First-principles data

formula	space group	functional	calculated electronic band gap [eV]
Ag2PdBr6	P-31c	DFT-HSE06	0.78
Be3GaAsTe3	R3m	DFT-r2SCAN	1.63